clean Mo(110) surface, surface Mo atom (bonded to 10 Mo, and to Cl and Ti of the adsorbate; level with the adsorbate-free surface's top heavy atom; one of 4 alike) beside reacted TiCl4 (split into Cl2Ti (on Mo) and 2 × Cl (on Mo)), θ = 0.89 nm⁻² | r2SCAN+rVV10 (remark: other products may be lower) | shortest bond length Mo-Mo: 2.68 Å | longest bond length Mo-Mo: 3.16 Å | bond length Mo-Cl (to the adsorbate): 2.59 Å | bond length Mo-Ti (to the adsorbate): 2.60 Å